Calculated properties

[GGA-PBEsol] isolated Ir adatom at the B-type step (triangular microfacet) on Cu(111) (remark: the same calculation in r2SCAN+rVV10 missed its lab check on barriers; the adatom is metastable, as it's lower once it enters or rearranges the surface): hop barrier on the terrace at the top of the step = 0.124 eV, step-edge diffusion barrier (hopping along the step's foot) = 0.549 eV, step-descent barrier by hopping, from the upper step edge = 1.121 eV, ES barrier for descent by hopping, E_saddle(step) − E_saddle(terrace) = 0.997 eV, Eex for descent of the step (from the upper edge) = 0.069 eV, EES (exchange), descent saddle relative to terrace saddle = -0.055 eV